When a complex of an oxygen vacancy and an oxygen vacancy (VO–VO) in InGaZnO4 (space group P2/m, #10) (cation-ordered structure, O site coordinated by 2 Ga + 2 Zn (mean distance 1.99 Å) and O site coordinated by 2 Ga + 2 Zn (mean distance 1.99 Å), total magnetic moment 1 μB for q = +1 and 0 μB for q = 0, metastable configuration at q = +1) is calculated with DD-r2SCAN (remark: one charge is never the lowest (negative U); such values missed their lab check), the emission linewidth at 0 K for hole capture by the 0 charge state is 0.41 eV.

When water-induced Si–Si backbond rupture in an aqueous medium at a Si(100) site modeled as SiHF-Si on an edge of a Si10 cage with H termination (neat H₂O, associative path, 3 added explicit H₂O) is calculated with ωB97M-V/C-PCM//B3LYP-D4 (remark: this method missed its lab check), the relative Gibbs energy of the post-reaction complex (25 °C, separated reactants as zero) is -58.5 kJ mol⁻¹.

When an ordered monolayer of the carboxylic acid C13H10O2 (R-COOH → RCOO* + ½ H2, R = biphenyl-4-yl) on bare W(110) (3.54 molecules per nm², 1 per cell) is calculated with BEEF-vdW on rev-vdW-DF2 geometries (remark: not checked against measurements; a carboxylate has bent over, and binds through its carbon too), the reaction energy per molecule relative to the uncoated surface and gas-phase molecules (negative = favorable) is -2.04 eV.

We ran scalar-relativistic r2SCAN on a neutral C atom interacting with a neutral As atom in vacuum (lowest electronic state found, head-on collision, vs. center-of-mass energy) (remark: not checked against measurements) and found that its apsis of the collision at 1 eV is 1.303 Å, its apsis of the collision at 3 eV is 1.260 Å, its apsis of the collision at 10 eV is 1.159 Å, its apsis of the collision at 30 eV is 1.002 Å, its apsis of the collision at 100 eV is 0.769 Å and its apsis of the collision at 300 eV is 0.556 Å.

We ran r2SCAN ΔSCF on r2SCAN+rVV10 geometries on a Si atom (in C2H7OSi; bonded to O and 2 C, and to O of the surface) of the adsorbed product of the step O-SiMe2(NMe2)* + H2O → O-SiMe2(OH)* + HNMe2 (earlier: SiMe2(NMe2)2 binds at O-H and loses NMe2 as HNMe2) on hydroxylated monoclinic HfO2(-111), with 2.3 terminal OH and 2.3 bridging OH per nm² (coverage 0.76 per nm²) (remark: its lab check passed, but had no case like this; the product may have lower forms) and found that its Si 2p3/2 core-level binding energy (CLBE, from the surface's pre-adsorption vacuum level, aligned to one measured peak) is 106.61 eV.

When a Ga atom (bonded to 4 O at 1.83 to 1.90 Å) in amorphous gallium zinc oxide with an atomic Ga:Zn ratio of 2:1 (quenched, defect-free, sample ID 2) is calculated with r²SCAN (remark: such values missed their lab check; a learned potential made the glass), the ⁷¹Ga quadrupole coupling C_Q (eQV_zz/h) is -15.0 MHz and the asymmetry parameter η of the electric field gradient tensor is 0.47.

When Cu substituting for Rh at the Σ3 (111)[1-10] symmetric tilt grain boundary in CsCl-type RhAl (one solute atom per 0.61 nm²) is calculated with GGA-PBEsol (remark: not checked against measurements; the solute relaxes over 1 Å off that site), the segregation energy at the most stable site, relative to a substitutional site in bulk RhAl (negative = favorable segregation) is -0.59 eV.

We ran RPBE-D3//r2SCAN+rVV10 on trifluoroacetylacetone (enol) adsorbed on Si(100)-(2×1), with one OH and one H on each dimer, and every OH on the same side of the row (intact molecule, surface coverage 0.85 nm^-2) (remark: not checked against measurements; at best metastable, as a reacted form is lower in r2SCAN+rVV10) and found that its adsorbate binding energy Eb (more negative = stronger binding) is -0.55 eV.